When polar orthorhombic (Pca21) ZrO2 with Lu on 6.25% of the cation sites and Nb on 6.25% of the cation sites (stress-free, one quasi-random Zr28Lu2Nb2O64 cell) is calculated with DFT-LDA, the mean strain-clamped static permittivity, electronic plus ionic is 25.1, the static k value along the long a-axis at fixed strain is 21.8, the low-frequency dielectric constant along [010], clamped cell is 27.5 and the polar-axis (c) static dielectric constant, strain-clamped is 25.9.
When Be-doped rock-salt MgO (6 Be replacing Mg in 16 formula units) (one quasi-random cell, stress-free, space group P1, pseudocubic axes a ≤ b ≤ c, single domain at 0 K and fixed strain) is calculated with DFT-LDA (remark: the same calculation in r2SCAN+rVV10 missed its lab check; the rock-salt cell is probably only metastable; the rock-salt cell is far from its ideal form; r2SCAN+rVV10 misses the rise in permittivity seen in real (Be,Mg)O films), the average total (electronic + ionic) dielectric constant is 11.0, the εs along a is 13.8, the static relative permittivity along the b axis is 9.18 and the εc(0) is 10.2.
When monoclinic P21/c Hf0.5Zr0.5O2 co-doped with Y (6.25%) and Ta (6.25%) on the cation sublattice (clamped to the polar phase's (001) plane at -2% biaxial strain, in its own lowest orientation, one quasi-random Hf14Zr14Y2Ta2O64 cell) is calculated with GGA-PBEsol (remark: not checked against measurements), the mean strain-clamped static permittivity, electronic plus ionic is 18.8, the static κ normal to the film at fixed strain, long axis out-of-plane, 2-fold axis in-plane is 15.9, the mean optical dielectric constant is 5.18, the smallest principal component of the clamped static dielectric tensor is 15.6, the median principal value of the static relative permittivity tensor, constant strain is 19.9 and the greatest principal value of the static relative permittivity tensor at zero strain change is 20.9.
We ran DFT-LDA on Pca2₁ ZrO2 with 6.25% Y on cation sites, compensated by vacancies on 1.56% of O sites (stress-free, one quasi-random Zr30Y2O63 cell) and found that its mean strain-clamped static permittivity, electronic plus ionic is 25.0, its mean optical dielectric constant is 5.40, its static k value along the long a-axis at fixed strain is 21.1, its low-frequency dielectric constant along [010], clamped cell is 26.3 and its polar-axis (c) static dielectric constant, strain-clamped is 27.7.